With r2SCAN, we obtain for La1 Ni1 P1 Rh1 Sn1 (space group P4/nmm) a CIELAB lightness of 75, an a* of -1, a CIE b* of 7 and a CIELAB chroma of 7.
Calculations on Hf$_2$TiNbO (hafnium titanium niobium oxide) (space group P4/mmm) with r2SCAN yield a CIELAB lightness of 79, an a* of 0.00, a CIE b* of 4 and a CIELAB chroma of 4.
With r2SCAN, we obtain for the Y-Sc-Ir compound Y$_2$ScIr$_2$ (space group C2/m) a CIELAB lightness of 77, an a* of 0.00, a CIE b* of 4 and a CIELAB chroma of 4.
With r2SCAN+rVV10, we obtain for BaLa$_2$Te$_3$ (barium lanthanum telluride) (space group P$\bar{3}$m1) a CIELAB lightness of 44, an a* of 10, a CIE b* of -6 and a CIELAB chroma of 11.
Calculations on La2TaIr4Si3 (space group P-4m2) with r2SCAN yield a CIELAB lightness of 70, an a* of 2, a CIE b* of -4 and a CIELAB chroma of 4.
Calculations on SrMg8Zn4 (space group I4/mmm) with r2SCAN yield a CIELAB lightness of 91, an a* of 0.00, a CIE b* of 1 and a CIELAB chroma of 1.
Calculations on ZrTiN2 (space group P4/mmm) with r2SCAN yield a CIELAB lightness of 89, an a* of -5, a CIE b* of 48 and a CIELAB chroma of 48.
With r2SCAN, we obtain for the La-Cu-Ga compound La$_2$Cu$_3$Ga$_5$ (space group P$\bar{4}$m2) a CIELAB lightness of 78, an a* of 1, a CIE b* of 2 and a CIELAB chroma of 3.
With r2SCAN, we obtain for BaMn$_3$Ge$_2$ (barium manganese germanide) (space group P6$_3$/mmc) a CIELAB lightness of 69, an a* of -5, a CIE b* of 3 and a CIELAB chroma of 6.
Calculations on Bi6O8F (space group R-3) with r2SCAN yield a CIELAB lightness of 44, an a* of -5, a CIE b* of -3 and a CIELAB chroma of 6.
With r2SCAN, we obtain for the Y-Ir-Al compound YIr$_2$Al$_2$ (space group P4/nmm) a CIELAB lightness of 78, an a* of 4, a CIE b* of -4 and a CIELAB chroma of 6.
With r2SCAN, we obtain for Ce$_2$RhN$_3$ (cerium rhodium nitride) (space group Immm) a CIELAB lightness of 68, an a* of 12, a CIE b* of 2 and a CIELAB chroma of 12.
Calculations on the Mg-Pd-Au compound MgPd$_2$Au$_2$ (space group C2/m) with r2SCAN yield a CIELAB lightness of 80, an a* of 0.00, a CIE b* of 5 and a CIELAB chroma of 5.
With r2SCAN, we obtain for WMo3 (space group P4/mmm) a CIELAB lightness of 81, an a* of 1, a CIE b* of -1 and a CIELAB chroma of 1.
With r2SCAN, we obtain for YMgNi (space group Pmma) a CIELAB lightness of 81, an a* of 0.00, a CIE b* of 1 and a CIELAB chroma of 1.
With r2SCAN, we obtain for SrMgAu2In (space group I-4m2) a CIELAB lightness of 87, an a* of 4, a CIE b* of 13 and a CIELAB chroma of 14.
With r2SCAN, we obtain for the Sc-Ni-Au compound Sc$_6$Ni$_2$Au (space group Immm) a CIELAB lightness of 77, an a* of 2, a CIE b* of 4 and a CIELAB chroma of 5.
With r2SCAN, we obtain for the Ti-V-W compound TiV$_2$W$_5$ (space group I4/mmm) a CIELAB lightness of 80, an a* of 1, a CIE b* of 2 and a CIELAB chroma of 2.
With r2SCAN, we obtain for As1 C1 Ti2 (space group R3m) a CIELAB lightness of 75, an a* of 2, a CIE b* of 1 and a CIELAB chroma of 3.
Calculations on the Y-Cu-Ga compound YCu$_8$Ga$_4$ (space group I4/mmm) with r2SCAN yield a CIELAB lightness of 82, an a* of 0.00, a CIE b* of 8 and a CIELAB chroma of 8.
Calculations on Ba4 I2 Si1 Te1 (space group P2/m) with r2SCAN+rVV10 yield a CIELAB lightness of 53, an a* of 1, a CIE b* of 3 and a CIELAB chroma of 3.
With r2SCAN, we obtain for the Sc-Zr-Zn compound ScZr$_3$Zn$_4$ (space group P4/mmm) a CIELAB lightness of 79, an a* of -3, a CIE b* of 4 and a CIELAB chroma of 5.
With r2SCAN, we obtain for the Mg-Cu-Al compound MgCu$_4$Al (space group F$\bar{4}$3m) a CIELAB lightness of 86, an a* of -1, a CIE b* of 7 and a CIELAB chroma of 7.
With r2SCAN, we obtain for MnFe4B2P (space group I4/mcm) a CIELAB lightness of 78, an a* of 0.00, a CIE b* of 5 and a CIELAB chroma of 5.